GaAl2As2P in Cmc21 was studied in HSE06, where its net spin moment equals 0.00 μ_B/atom.
Ca₆BiGe₈O₂₄ in C2, monoclinic was studied in HSE06, where its net spin moment equals 0.00 μ_B/atom.
RbB₄CN₃ in Pccn, orthorhombic was studied in r2SCAN, where its net spin moment equals 0.00 μ_B/atom.
Within PBEsol, Zr₄Ti₃Ge₂C₆ in P6₃/mmc, hexagonal is found to have a net spin moment of 0.00 μ_B/atom.
ordered Li₂PdSn₀.₅Ge₀.₅ in R3m, rhombohedral was studied in r2SCAN+rVV10, where its net spin moment equals 0.00 μ_B/atom.
1T-SiTe2 in P-3m1 was studied in r2SCAN+D4, where its net spin moment equals 0.00 μ_B/atom.
Within r2SCAN+rVV10, OsIr2 in P4/mmm is found to have a net spin moment of 0.00 μ_B/atom.
Within PBEsol, Sm₂Tc₃Ga in P6₃/mmc, hexagonal (remark: 4f moments left out) is found to have a net spin moment of 0.00 μ_B/atom.